Calculated properties

tetragonal BaMnPr2S5 (001) in I4/mcm, #140, terminated by half a layer of BaMn, with 2 S beneath, from the bulk band edges / HSE (remark: 4f levels left out) / CBM depth below vacuum: 1.9 eV
tetragonal AgF6MgY in P42nm, #102, fluorine monovacancy (V_{F}), 4c position, (x, y, z) = (0.17, 0.17, 0.51), growth chemical potentials minimizing the defect's E_form / r2SCAN with HSE06 band edges (remark: further charges may be stable) / defect formation energy ΔHD,q (q = +1, EF = EV): 0.07 eV / defect formation energy ΔHD,q (q = 0, EF = EV): 3.25 eV / defect formation energy ΔHD,q (q = -1, EF = EV): 5.80 eV